When a (110) slab of Ru₂ZrGe in Fm3̄m is calculated with r2SCAN+rVV10, the surface energy is 2.41 J/m2.
When a (101̄0) slab of YHfPd₆ in P6₃/mmc is calculated with r2SCAN, the surface energy is 1.77 J/m2.
We ran r2SCAN+rVV10 on a (101) slab of AsSBr in P2₁/c and found that its surface energy is 0.22 J/m2.
We ran r2SCAN+rVV10 on a (310) slab of tetragonal calcium titanium trioxide and found that its surface energy is 1.51 J/m2.